Calculated properties

alpha-calcium difluoride, O_F defect / DD-RSH-CAM / d_min(O–F), q = +3 1.33 Å / displacement of O from the lattice site in charge state +3 0.09 Å / d_min(O–F), q = +2 1.32 Å / displacement of O from the lattice site in charge state +2 0.14 Å / d_min(O–F), q = +1 2.44 Å / displacement of O from the lattice site in charge state +1 0.01 Å